Simulation summary

PBEsol predicts that V2GaB [P63/mmc] has a bulk elastic modulus of 171 GPa.
r2SCAN predicts that AcAg2Cd [Fm-3m] has a density ρ of 9.13 g/cm³, a cohesive energy of 2.80 eV/atom and a N(EF) of 1.096 per eV per atom.